Simulation summary

crystal  symmetry  case  functional  remark  result
RhNiSi4  R-3m  -  DFT (PBEsol)  -  ΔH_f -0.52 eV per atom
TaNi6Ga  P4/mmm  W substituting for Ta, 1 in 4  DFT (r2SCAN)  -  a-axis length 3.591 Å; cell length c 7.113 Å; average distance from the dopant site to its 12 nearest neighbors 2.516 Å; relative change in volume per atom -0.385 %
Cs3KH4S2Se2  P1  -  r2SCAN+D3(BJ)  -  direction-averaged hole mass m_h (harmonic mean) 1.145 m0
ordered InP0.75Sb0.25  R3m  (11-20) slab, 8.5 Å film  DFT (LDA)  -  ionisation energy 5.16 eV
Ba2Si  P31m  Ga-for-Si substitution (Ga_{Si}) (3-fold site), 1 in 9  DFT (PBEsol)  -  energy of substitution 0.52 eV
Zn4SSe2Te  R3m  -  r2SCAN+D3(BJ)  -  ΔH_f -0.76 eV per atom
Fe2Pt2Cu5Ni  Pm  -  DFT (PBEsol)  -  DOS within ~0.4 eV of E_F 0.685 states/eV per atom; spin polarisation near the Fermi level -31.68 %; largest local magnetic moment (spin contribution) 2.700 μB; mixing enthalpy with respect to R3m FePtNi3 and R3m FePtCu3 7.822 meV atom⁻¹
YGa3As2N2  Pmm2  -  DFT (r2SCAN)  -  mean As–neighbor distance (3 nearest neighbors) 2.496 Å
Ga4NP2As  Cm  (010) slab, 7.4 Å film  DFT (PBEsol)  -  specific surface energy 0.69 J/m^2
ordered La4As2.5P0.5  I-4  -  DFT (r2SCAN)  -  a-axis length 9.179 Å; cell length c 9.231 Å
EuZnAl3  F222  -  DFT (r2SCAN)  -  isotropic aggregate V_P 5.015 km s⁻¹; isotropic aggregate V_S 3.041 km s⁻¹; Debye characteristic temperature from elastic data 366.4 K
HfZr12Al3  P4/mmm  neutral Zr vacancy (V_{Zr}) (site 5 of 5), 32-atom cell  r2SCAN+SOC  -  DOS within ~0.4 eV of E_F 1.023 states/eV per atom
SnGeSiO6  P312  -  r2SCAN-L  doubtful  direction-averaged hole mass m_h (harmonic mean) 3.082 m0
CrPd14Ga  P4/mmm  neutral Pd vacancy (V_{Pd}) (site 2 of 5), 32-atom cell  DFT (r2SCAN)  -  mean outward relaxation of the nearest neighbours around the defect -0.036 Å; maximum displacement of a host atom from its unrelaxed position 0.044 Å
wurtzite-derived CdGeN2  -  (010) slab, 3.4 Å film  DFT (PBEsol)  -  ionisation energy 5.73 eV
Zr2TaC2N  P3m1  -  DFT (PBEsol)  -  lowest zone-centre optic mode frequency (negative when imaginary) 106.0 1/cm
SrFeRuO6  P312  -  hybrid DFT (HSE06)  doubtful  calculated energy band gap 1.69 eV
ZrSiO4  I41/amd  As-for-O substitution (As_{O}), 1 in 32  r2SCAN+D3(BJ)-ATM  -  net spin magnetization integrated over the cell 1 μB; largest local magnetic moment (spin contribution) 0.332 μB
Sc4BiS2  P21/m  -  DFT (LDA)  -  DOS within ~0.4 eV of E_F 0.626 states/eV per atom
Co2HfSi2  I4/mmm  Pt-for-Co substitution (Pt_{Co}), 1 in 10  hybrid DFT (HSE06)  -  energy of substitution -0.65 eV
RhGa4Al  I4/mcm  Si-for-Al substitution (Si_{Al}), 1 in 4  BEEF-vdW  -  energy of substitution 0.58 eV
UB2C  R-3m  -  r2SCAN+SOC  -  DOS within ~0.4 eV of E_F 0.573 states/eV per atom; largest local magnetic moment (spin contribution) 1.852 μB; largest absolute orbital contribution to an atom's magnetic moment 1.334 μB
HfAuCu4  F-43m  neutral Au vacancy (V_{Au}), 24-atom cell, from the pure elements  r2SCAN-L  doubtful: it includes the strain energy of another functional's geometry  energy of formation 2.45 eV
CuAsO2  P-1  -  rVV10  -  a-axis length 4.544 Å; b lattice parameter 5.307 Å; cell length c 5.816 Å; ρ 4.803 g/cm^3; mean NN distance 1.848 Å; average interlayer spacing 3.781 Å
Ru2Co3Al5  P4/mmm  (101) slab, 11.3 Å film  HSEsol  doubtful: it includes the strain energy of another functional's geometry  specific surface energy 3.11 J/m^2
TaW2MoAs6  Cm  neutral Ta antisite on the W site (Ta_{W}) (6-fold site), 30-atom cell  DFT (r2SCAN)  -  mean outward relaxation of the nearest neighbours around the defect 0.026 Å; maximum displacement of a host atom from its unrelaxed position 0.047 Å
MoAlN2  P3m1  (11-20) slab, 4.5 Å film  DFT (r2SCAN)  -  calculated energy band gap 0.00 eV
Li2PtH6  Fm-3m  Ga-for-Pt substitution (Ga_{Pt}), 1 in 8  DFT (r2SCAN)  -  net spin magnetization integrated over the cell 1 μB; largest local magnetic moment (spin contribution) 0.117 μB
Ba2CaRuSe6  C2/m  -  hybrid DFT (HSE06)  -  largest local magnetic moment (spin contribution) 0.001 μB
ScCu2O4  I41/a  neutral O vacancy (V_{O}), 28-atom cell  PBEsol+DMFT  -  maximum dynamically screened moment of a d shell in the paramagnetic state 0.599 μB; maximum instantaneous local moment of a d shell 0.903 μB
Ca3AsClBr2  P4/mmm  neutral Cl antisite on the As site (Cl_{As}), 28-atom cell, from the pure elements  DFT (PBEsol)  -  energy of formation 0.72 eV
PdNiGe  P4/nmm  Fe-for-Ni substitution (Fe_{Ni}), 25% Fe  DFT (PBEsol)  -  DOS within ~0.4 eV of E_F 0.513 states/eV per atom; spin polarisation near the Fermi level -35.54 %; net spin magnetization integrated over the cell 0.768 μB; largest local magnetic moment (spin contribution) 0.837 μB